Simulation summary

crystal & symmetry & system & functional & remark & result \\
\hline
BH$_2$* on F-precovered Ir(211), 12.8 F nm⁻² & - & simulation cell of 1.09 nm² in the surface plane & rev-vdW-DF2 & this method missed its lab check on clean surfaces; a bond is so stretched that an adsorbate may be little more than its pieces; the layer rearranges into a higher form than its reference, and a lower one may exist & ΔE$_f$ [BH$_3$(g)/H$_2$(g) reference] -1.86 eV \\
interstitial hydrogen close to the interface of m-HfO$_2$(001) with amorphous SiO$_2$ & - & site in a-SiO$_2$ at 0.2 Å from interface no. 2, bound to 1 O in the +2 state and to 1 Hf plus 1 Si in the -1 state & hybrid DFT (HSE06) & one site in one model; shallow levels aren't counted & q$_{stable}$ at E$_F$ = E$_{VBM}$ of monoclinic HfO$_2$ 1 e; stable charge state at E$_F$ = E$_{CBM}$ of monoclinic HfO$_2$ -1 e \\
HCOO on (CH$_3$)$_3$CN/Mo(110) at a precoverage of 1.7 (CH$_3$)$_3$CN/nm² & - & simulation cell of 1.75 nm² in the surface plane & optB88-vdW//rev-vdW-DF2 & the same calculation in rev-vdW-DF2 missed its lab check on clean surfaces & energy of formation from H$_2$O(g), CH$_4$(g) and H$_2$(g) -0.39 eV \\
trinickel aluminide (Ni$_3$Al) & Pm-3m, no. 221 & one S atom captured by the Ni monovacancy, S uptake from H$_2$S with H$_2$ evolution, at a site bordered by 8 Ni and 4 Al, counting the cost of creating the vacancy by moving one Ni to its elemental phase & r2SCAN+rVV10 on rescaled r2SCAN geometries & not checked against measurements; run without spin, though r2SCAN would give the crystal moments & solution energy without ZPE correction 0.34 eV; solution energy including r2SCAN zero-point energy 0.23 eV \\
3C-SiC(001) (2×1), H-covered apart from the site & - & reaction C2H5* → H* + C2H4(g) (β-hydride elimination; the group's β H atom goes to the Si atom that bore the alkyl) at the two atoms of one dimer (Si-C2H5 and Si-H), 1.52 nm² slab cell & transition-state theory on HSE06-D3(BJ)//r2SCAN+rVV10 & not checked against measurements; a lower path may exist; other bonds change too & decadic logarithm of the kinetic constant for passing over the barrier, k in s⁻¹, at 1100 °C 0.0; decadic logarithm of the kinetic constant for passing over the barrier, k in s⁻¹, at 1350 °C 2.0; decadic logarithm of the kinetic constant for passing over the barrier, k in s⁻¹, at 1600 °C 3.5 \\
gaseous RuCl(NH2) & - & name: amidochlororuthenium & G0W0@ωB97X-D3(BJ)//ωB97X-D3(BJ) & not checked against measurements & BE of occupied level 1 (levels counted from the highest, degeneracies grouped) 9.0 eV; BE of occupied level 2 (levels counted from the highest, degeneracies grouped) 9.2 eV; BE of occupied level 3 (levels counted from the highest, degeneracies grouped) 9.4 eV; BE of occupied level 4 (levels counted from the highest, degeneracies grouped) 9.8 eV; BE of occupied level 5 (levels counted from the highest, degeneracies grouped) 10.3 eV; BE of occupied level 6 (levels counted from the highest, degeneracies grouped) 11.0 eV \\
Al(N(CH$_3$)$_2$)3* + ZrI$_4$* → Al(N(CH$_3$)$_2$)3I* + ZrI$_3$* on Al-terminated D0_23 ZrAl$_3$(110) & - & - & RPBE//rev-vdW-DF2 & this method puts whole depositions too far uphill & reaction energy with each species adsorbed separately 0.44 eV \\
anatase TiO$_2$(101) fluorinated to 10.3 F per nm² & - & reaction Ti* + 4 F* + 3 HCOOH(g) → Ti vacancy + TiF(HCOO)3(g) + 3 HF(g) at a top Ti atom (originally bonded to 4 O and 2 F), lateral cell area of 1.16 nm² & r2SCAN+rVV10 & this method missed its lab check on which materials etch & ΔE$_{overall}$ per atom removed 4.61 eV \\